Relaxed structures from a DFT study of these cases:
- cleavage on the (0001) plane of TiB2 (P6/mmm); AlB2-type structure
- the (0001) surface of TiB2 (P6/mmm); AlB2-type structure, cut between atomic planes 1.61 Å apart, with Ti outermost on one side and B on the other

They can include metastable forms, forms that only their symmetry keeps from distorting, and reference structures, such as a clean host or a free molecule. Many lattices were held, and may come from another functional. Learned potentials proposed many of the starting structures, and made any amorphous part.

A slab (10 B and 5 Ti atoms), relaxed in r2SCAN with the first 3 atoms held:
15
Lattice="3.0246 0 0 1.5123 2.6194 0 0 0 27" pbc="T T F"
B 1.512 0.873 12.696
B 3.025 1.746 12.696
Ti 0 0 14.307
B 1.512 0.873 6.316
B 3.025 1.746 6.316
Ti 0 0 7.818
B 1.512 0.873 9.47
B 3.025 1.746 9.47
Ti 0 0 11.088
B 1.512 0.873 15.924
B 3.025 1.746 15.924
Ti 0 0 17.541
B 1.512 0.873 19.16
B 3.025 1.746 19.16
Ti 0 0 20.69

A slab (10 B and 5 Ti atoms, net moment 1.1 μB), relaxed in r2SCAN with the first 3 atoms held:
15
Lattice="3.0246 0 0 1.5123 2.6194 0 0 0 27" pbc="T T F"
B 1.512 0.873 12.696
B 3.025 1.746 12.696
Ti 0 0 14.307
B 1.512 0.873 6.315
B 3.025 1.746 6.315
Ti 0 0 7.817
B 1.512 0.873 9.469
B 3.025 1.746 9.469
Ti 0 0 11.088
B 1.512 0.873 15.924
B 3.025 1.746 15.924
Ti 0 0 17.542
B 1.512 0.873 19.16
B 3.025 1.746 19.16
Ti 0 0 20.683
